Calculated properties

1. SnInSc6 in #123: DFT (r2SCAN) colour CIELAB (L*) 75, colour CIELAB (a*) 0.00, colour CIELAB (b*) 9, colour CIELAB (C*) 9
2. MoTiSi4 in #12: DFT (r2SCAN) colour CIELAB (L*) 74, colour CIELAB (a*) 0.00, colour CIELAB (b*) 3, colour CIELAB (C*) 3
3. NpMgK2O6 in #225: DFT (r2SCAN) colour CIELAB (L*) 51, colour CIELAB (a*) -2, colour CIELAB (b*) -10, colour CIELAB (C*) 10
4. Zr3NiPtAuZn3 in P-6: DFT (r2SCAN) colour CIELAB (L*) 81, colour CIELAB (a*) -1, colour CIELAB (b*) 3, colour CIELAB (C*) 3
5. Y6GeSi2S3 in #12: DFT (r2SCAN) colour CIELAB (L*) 66, colour CIELAB (a*) 0.00, colour CIELAB (b*) 2, colour CIELAB (C*) 2
6. Cu6Ca2P5 in #139: DFT (r2SCAN) colour CIELAB (L*) 70, colour CIELAB (a*) -3, colour CIELAB (b*) -2, colour CIELAB (C*) 4
7. GaSrBaGe in #38: DFT (r2SCAN) colour CIELAB (L*) 71, colour CIELAB (a*) -3, colour CIELAB (b*) 1, colour CIELAB (C*) 3
8. AuPd2RhSc4 in #166: DFT (r2SCAN) colour CIELAB (L*) 74, colour CIELAB (a*) -3, colour CIELAB (b*) 29, colour CIELAB (C*) 29
9. Zn2Au3Y in #194: DFT (r2SCAN) colour CIELAB (L*) 86, colour CIELAB (a*) -2, colour CIELAB (b*) 14, colour CIELAB (C*) 14
10. Ga2Pd4Ca3 in #12: DFT (r2SCAN) colour CIELAB (L*) 80, colour CIELAB (a*) 1, colour CIELAB (b*) 8, colour CIELAB (C*) 8
11. Ag3CaSb2 in #71: DFT (r2SCAN) colour CIELAB (L*) 78, colour CIELAB (a*) 0.00, colour CIELAB (b*) -3, colour CIELAB (C*) 3
12. Ga6Ti5Hf in #71: DFT (r2SCAN) colour CIELAB (L*) 74, colour CIELAB (a*) 1, colour CIELAB (b*) 2, colour CIELAB (C*) 2
13. Bi3La8SbTe4 in #166: r2SCAN+rVV10 colour CIELAB (L*) 63, colour CIELAB (a*) -1, colour CIELAB (b*) -4, colour CIELAB (C*) 4
14. InCr4GeN2 in #187: DFT (r2SCAN) colour CIELAB (L*) 76, colour CIELAB (a*) 1, colour CIELAB (b*) 0.00, colour CIELAB (C*) 1
15. Al2Au4Cu3 in #12: DFT (r2SCAN) colour CIELAB (L*) 85, colour CIELAB (a*) 3, colour CIELAB (b*) 8, colour CIELAB (C*) 8
16. Ba2YPd4Sn3 in P-4m2: DFT (r2SCAN) colour CIELAB (L*) 74, colour CIELAB (a*) -1, colour CIELAB (b*) 6, colour CIELAB (C*) 6